ZrPtSe4 (C2/m), sheet, 2 layers / rev-vdW-DF2 / ionization energy 5.43 eV